{"formula": "Ba2Au2Sn", "sg": "C2/c, monoclinic", "xc": "r²SCAN", "enthalpy of formation [eV per atom]": -0.79}